Within optPBE-vdW, the (110) surface of Nb4W5Mo (P4/mmm) (9.0 Å film) (remark: doubtful: it includes the strain energy of another functional's geometry) is found to have a surface energy σ of 2.86 J m-2.
The (110) surface of Rh2CoSe6 (C2/m) (10.7 Å film) was studied in PBEsol, where its surface energy σ equals 1.25 J m-2.
Within PBEsol, the (110) surface of Rb3As2 (C2/c) (18.9 Å film) is found to have a surface energy σ of 0.21 J m-2.
a (100)-oriented Cs2AuMnBr6 surface (I4/mmm, No. 139) (t_film = 15.4 Å) was studied in HSE06, where its surface energy σ equals 0.08 J m-2.
Within PBEsol, a (100)-oriented Rh3Pd surface (I4/mmm, No. 139) (t_film = 5.7 Å) is found to have a surface energy σ of 2.50 J m-2.
a (100)-oriented HfCrN surface (P4/nmm, No. 129) (t_film = 6.2 Å) was studied in SevenNet-0 (machine-learned potential), where its surface energy σ equals 2.06 J m-2.
Within PBEsol, the (100) surface of Sr2MnTeO6 (I4/m) (11.2 Å film) (remark: not the ground state) is found to have a surface energy σ of 0.37 J m-2.
a (101)-oriented La2Sb surface (P4/nmm, No. 129) (t_film = 4.1 Å) was studied in r²SCAN, where its surface energy σ equals 0.94 J m-2.
Within r²SCAN+SOC, a (010)-oriented WIrRh surface (P21/m, No. 11) (t_film = 8.7 Å) (remark: doubtful: it includes the strain energy of another functional's geometry) is found to have a surface energy σ of 2.73 J m-2.
The (100) surface of thallium gallium selenide (TlGaSe2) (I4/mcm, No. 140) (t_film = 11.9 Å) was studied in MS1 (remark: doubtful: it includes the strain energy of another functional's geometry), where its surface energy σ equals 0.14 J m-2.
Within LDA, the (010) surface of Pb2SeTe (Pmn21) (12.6 Å film) (remark: doubtful: it includes the strain energy of another functional's geometry) is found to have a surface energy σ of 0.27 J m-2.
a (100)-oriented LaPtGa3 surface (I4mm, No. 107) (t_film = 4.3 Å) was studied in r²SCAN+SOC (remark: doubtful: it includes the strain energy of another functional's geometry), where its surface energy σ equals 1.23 J m-2.